PBE+D3(BJ) predicts that an isolated sheet of Zr2Sn2SSe7 (Cm) (1 layer) has a formation energy of -0.72 eV per atom.